An In atom (bonded to 5 O; 3.38 Å from the defect) at an O vacancy (charge 0; the missing O was bonded to 2 In and 1 Ga; nearest metals In at 1.5 Å, Ga at 1.9 Å, Zn at 3.0 Å, In at 3.1 Å and Ga at 3.4 Å) in underdense amorphous InGaZnO₄ of density 4.75 g/cm³ was studied in LAK on r²SCAN geometries (remark: such values missed their lab check, which had only other elements; a learned potential made the glass; includes a lasting rearrangement of the glass), where its C_Q(¹¹⁵In) equals -90 MHz.